Computed values

DD-PBE0 on HSE06 geometries predicts that Al_Y-Va_O in C-type Y₂O₃ (charge +1, spin 1/2, on the Y site with 6 O at a mean 2.28 Å, about C1 symmetry, nucleus: Y with 5 O at 2.21 to 2.37 Å, with the most spin) (remark: hardly checked against measurements for such a metal; the orbital term is left out, and may be large; the isotropic part lacks core polarization) has a ⁸⁹Y isotropic hyperfine coupling constant of -84.9 MHz and an A_dip(⁸⁹Y) (A∥ = A_iso + 2A_dip) of -6.03 MHz.